Simulation summary

[rev-vdW-DF2] AuCuPd4 (#123): N(E) within ~0.2 eV of EF = 1.341 states/eV per atom
[LDA (VWN)] LuGeS (P4/nmm): N(E) within ~0.2 eV of EF = 0.305 states/eV per atom
[DFT (PBEsol)] I2InRb (#15): calculated band-gap energy = 2.02 eV
[DFT (r2SCAN)] Al5Cu3 (#38): V/N = 14.0 Å³/atom
[HISS] N2SeZr2 (#194), +1% isotropic strain within the (0001) plane: calculated smallest direct gap = 2.877 eV, total energy per atom referenced to zero strain = 3.284 meV/atom, half-trace of the in-plane stress tensor (compression negative) = 3.428 GPa
[HISS] Al4CuPtRh2 (#166): K0 = 197 GPa
[SCAN] MoRuTaV (#216): E_f = -0.37 eV per atom
[r²SCAN+D3(BJ)-ATM] Rb3Sc3Se5Te (#8): harmonic mean of the directional hole effective masses = 0.407 m_e, mixing energy relative to RbScTe2 and RbScSe2 in the R-3m structure = 10.70 meV/atom
[PBEsol+DMFT] AsNbNi (#189): maximum long-time d-shell magnetic moment in the paramagnetic phase = 0.149 μB, largest instantaneous d-shell moment m_inst = 1.740 μB, QP mass enhancement = 1.191
[AM05] Ba4Hf3O10 (#139), P = 4 GPa: calculated smallest direct gap = 3.765 eV
[GW (G0W0@HSE06)] InS3Sn (#162), in the InGeS3 lattice: calculated band-gap energy = 1.49 eV
[r²SCAN+rVV10] PdGeSe4 (P2/m): V/N = 22.6 Å³/atom
[rVV10] WRe2S5Te (P3m1): E_f = -0.42 eV per atom
[DFT (PBEsol)] Li2O4SrTi (#121): average electron effective mass = 2.51 m_e
[HISS] Cd3Hg2SeTe4 (#160), -0.8% isotropic strain within the (10-10) plane: calculated smallest direct gap = 0.957 eV, total energy per atom referenced to zero strain = 0.969 meV/atom, half-trace of the in-plane stress tensor (compression negative) = -0.578 GPa
[hybrid DFT (HSE06)] B2NP (#26), +1.2% isotropic strain within the (001) plane: calculated band-gap energy = 1.93 eV